Crystal; Case; Functional; Remark; Energy of the transition state with respect to the separated reactants [eV]; Activation energy from the adsorbed state [eV]
amorphous SiO2 with 4.1 OH per nm²; "reaction O-[C3H9Si]* + MoOF4 → O-MoOF3* + [C3H9Si]F at a full inhibitor layer of (dimethylamino)trimethylsilane (bound by SiMe3(NMe2) + H* → SiC3H9* + C2H7N; 2.8 per nm²), 1.45 nm² cell"; HSE06-D3(BJ)//r2SCAN+rVV10; "not checked against measurements; an unconfirmed saddle; one patch of a glass that a learned potential made; the slab has a lower form"; 0.70; 1.25